Computed values

1. GeSc₂Se₄ in R3m: HISS+SOC calculated Eg 0.6 eV